Simulation summary

TiGa6AlAs8 [P1], close pair; SevenNet-0+D3(BJ) (machine-learned potential); interaction energy of the pair (negative for attraction) -0.204 eV
Mo3Ta3S5NSe6, sheet, long dopant–dopant distance; hybrid DFT (HSE06) (remark: doubtful: it includes the strain energy of another functional's geometry); interaction energy of the pair (negative for attraction) -0.169 eV
tetragonal Ag25Ge2 [I4/mmm], middle impurity pair; OFR2 (remark: doubtful: it includes the strain energy of another functional's geometry); interaction energy of the pair (negative for attraction) 0.084 eV
Fe8CoPt5Ni2 [P-1], far pair; DFT (PBEsol) (remark: doubtful: the cell, or its vacuum, may be too small for this result); interaction energy of the pair (negative for attraction) 0.022 eV
triclinic Ga3In12Si2N13 [P1], dopants close together; r²SCAN+D4; interaction energy of the pair (negative for attraction) -2.942 eV
triclinic PdB11Si4 [P1], dopants close together; MACE-MPA-0 (machine-learned potential); interaction energy of the pair (negative for attraction) -1.747 eV
monoclinic BiCd7Se8 [Cm], dopants close together; DFT (LDA) (remark: doubtful: it includes the strain energy of another functional's geometry); interaction energy of the pair (negative for attraction) -0.648 eV
Mn8Al7As [I4/mmm], close pair; hybrid DFT (HSE06) (remark: doubtful: it includes the strain energy of another functional's geometry); interaction energy of the pair (negative for attraction) -0.390 eV